gas-phase dissociation Rh(MeCp) → Rh + MeCp
functional: r2SCAN-D4//ωB97X-D3(BJ)
remark: not checked against measurements; a ground state's spin is unsure; an atom's spin-orbit lowering may be too small
BDE at 0 K: 3.02 eV

the reaction SiBr2I* → SiBrI* + Br* on Si-terminated Mo5Si3(110)
functional: optB88-vdW//rev-vdW-DF2
remark: the same calculation in rev-vdW-DF2 missed its lab check; the saddle has no imaginary mode on a rigid slab
intrinsic activation energy of the surface step, from the adsorbed reactant: 0.32 eV

Au_Ta substitutional defect in amorphous Ta₅₀C₂₅N₂₅, arithmetic mean over sites
functional: PBEsol on r2SCAN geometries
remark: not checked against measurements; a learned potential made the glass
energy of substitution with Au and Ta chemical potentials taken from the bulk elements: 2.79 eV

the gas-phase protolysis SiH2I2 + CH3OH → SiHI2OCH3 + H2
functional: CCSD(T)//ωB97X-D3(BJ)
remark: the same calculation in ωB97M-V missed its lab check on activation energies; its basis overbinds saddles with such heavy atoms, so the barrier is probably too low
ΔH‡ (298 K, singlet path, vs. separated reactants): 117.7 kJ mol⁻¹